First-principles data

orthorhombic GaB2AsSb2 (#44)
functional: PET-OMat-S (machine-learned potential)
minimum optical phonon frequency ω_min at the Γ point (imaginary modes negative): 88.92 cm^-1